Simulation summary

HSE06 on r²SCAN geometries predicts that an H atom (of a hydroxyl; nearest O at 0.988 and 1.76 Å; its O has Zn at 2.04 Å (which has 5 O), Zn at 2.10 Å (4 O), Zn at 2.15 Å (4 O), In at 2.63 Å (4 O)) at interstitial H (charge -1; as a hydroxyl; nearest metals Zn at 2.3 Å, Zn at 2.4 Å, Zn at 2.5 Å, Zn at 2.5 Å and Zn at 2.5 Å) in amorphous In-Zn oxide (In:Zn = 1:3) (remark: such values missed their lab check, which had only other elements; a learned potential made the glass; it may ionize in a larger cell; metals trap two of the electrons, and in HSE06 such forms are almost never as stable as charge +1) has an electric quadrupole coupling constant C_Q of the ²H nucleus of 0.236 MHz and a quadrupolar asymmetry of 0.03.

HSE06 on r²SCAN geometries predicts that an H atom (of a hydroxyl; nearest O at 0.972 and 2.11 Å; its O has In at 2.25 Å (which has 6 O), In at 2.25 Å (6 O), In at 2.63 Å (6 O)) at interstitial H (charge +1; as a hydroxyl; nearest metals Ga at 2.5 Å, In at 2.5 Å, In at 2.6 Å, In at 2.6 Å and In at 3.1 Å) in indium gallium oxide (amorphous, 3 In per 1 Ga) (remark: such values missed their lab check, which had only other elements; a learned potential made the glass) has an electric quadrupole coupling constant C_Q of the ²H nucleus of 0.276 MHz and a quadrupolar asymmetry of 0.05.